{"formula": "P4TaTi3", "sg": "R3m, no. 160", "xc": "DFT (r2SCAN)", "crystal density [g/cm^3]": 5.95, "energy above the lowest-energy combination of other phases [meV atom⁻¹]": 35, "E_coh per atom [eV per atom]": 5.65, "DOS at the Fermi level [per eV per atom]": 0.65}
{"formula": "AcCuNb2O7", "sg": "I-4m2, no. 119", "xc": "DFT (r2SCAN)", "crystal density [g/cm^3]": 6.59, "energy above the lowest-energy combination of other phases [meV atom⁻¹]": 84, "E_coh per atom [eV per atom]": 6.41}
{"formula": "Rb2CuFeCl6", "sg": "Fm-3m", "xc": "r²SCAN+U+rVV10", "net magnetic moment μ [μB per atom]": 0.00}
{"formula": "CaGa4", "sg": "C2/m", "xc": "DFT (r2SCAN)", "crystal density [g/cm^3]": 5.34, "energy above the lowest-energy combination of other phases [meV atom⁻¹]": -27, "E_coh per atom [eV per atom]": 3.11, "DOS at the Fermi level [per eV per atom]": 0.15}
{"formula": "As4ClCsO6", "sg": "P6/mmm, no. 191", "xc": "DD-r²SCANH with spin-orbit coupling", "theoretical bandgap [eV]": 6.02}
{"formula": "OV", "sg": "Pmmn, no. 59", "xc": "DFT (r2SCAN)", "E_f [eV per atom]": -2.23, "measured": "OV (face-centred cubic, NaCl type, Fm-3m): formation enthalpy -432 kJ/mol, or -2.24 eV/atom (298 K)"}
{"formula": "CuMg2O3", "sg": "C2/c, no. 15", "xc": "DFT (r2SCAN)", "remark": "the magnetic order is undecided", "net magnetic moment μ [μB per atom]": 0.00}
{"formula": "PbHgF4", "sg": "Fddd", "xc": "optB86b-vdW", "net magnetic moment μ [μB per atom]": 0.00}
{"formula": "Cs2HgGeO4", "sg": "C2", "xc": "r²SCAN+rVV10", "E_f [eV per atom]": -1.56}
{"formula": "Cl6Rb2Sn", "sg": "Fm-3m, no. 225", "xc": "r²SCAN+rVV10", "B0 [GPa]": 18}
{"formula": "Na2O5PbSi", "sg": "P4/nmm, no. 129", "xc": "DFT (r2SCAN)", "crystal density [g/cm^3]": 5.15, "energy above the lowest-energy combination of other phases [meV atom⁻¹]": 6, "E_coh per atom [eV per atom]": 4.67}
{"formula": "ThRh6As4", "sg": "P-6m2", "xc": "DFT (PBEsol)", "net magnetic moment μ [μB per atom]": 0.00}
{"formula": "Mg2O6TeTi", "sg": "P-3, no. 147", "case": "compare: mixture", "xc": "RPBE", "GGA-RPBE atomic volume [Å³/atom]": 15.75, "RPBE formation energy [eV per atom]": -2.178}
{"formula": "GeI", "sg": "P-3m1", "xc": "r²SCAN+rVV10", "E_f [eV per atom]": -0.16}
{"formula": "O2Ta", "sg": "P21/c, no. 14", "xc": "r²SCAN, on the structure from r²SCAN", "ε∞ (r2SCAN)": 10.38}
{"formula": "RbRu2O5Cl", "sg": "Cm", "xc": "r²SCAN+rVV10", "cell volume per atom [Å³/atom]": 17.0}